Within PBEsol, Cd3Zn2S4Se (space group R3m, No. 160) is found to have an elastic Debye temperature of 242.3 K.
Within PET-OMat-S (machine-learned potential), PbGe3Si2N8 (space group R-3m) is found to have a shear modulus (Hill average) of 151.8 GPa, a Young's modulus (Hill average) of 365.2 GPa, an elastic constant C11 of 441.8 GPa, an elastic constant C12 of 105.9 GPa, an elastic constant C13 of 80.25 GPa and an elastic constant C33 of 427.6 GPa.
IrPt2Cu (space group Pmmm, No. 47) was studied in MN15-L, where its computed band gap equals 0.00 eV.
IrPt2Zn (space group P4/mmm, No. 123) was studied in PBEsol, where its resistivity at 300 K equals 13.0 μΩ cm.